First-principles data

A surface Ga atom (bonded to 3 O, and to O of the adsorbate; 1.3 Å below the adsorbate-free surface's top heavy atom) beside intact adsorbed hexafluoroacetylacetone (enol) on non-crystalline InGaZnO$_{4}$ carrying 6.9 OH per nm² of surface (adsorbate coverage of 0.86 per nm²) was studied in PBEsol ΔSCF on r2SCAN+rVV10 geometries (remark: its lab check passed, but had no case like this; one small patch, and a learned potential made the glass; the surface is metastable, as it has a lower form; its calibration, in a metal, may not carry over; at best metastable, as a reacted form is lower; a bond of the surface opens), where its Ga 2p3/2 XPS binding energy referred to the vacuum level of the surface before adsorption and calibrated to a single measured peak equals 1122.32 eV.